Simulation summary

r2SCAN meta-GGA predicts that Cu4CoGe2S7 (space group C2) has an average phonon frequency of the Cu atoms of 122 cm-1, an average phonon frequency of the Co atoms of 176 cm-1, an average phonon frequency of the Ge atoms of 195 cm-1 and an average phonon frequency of the S atoms of 277 cm-1.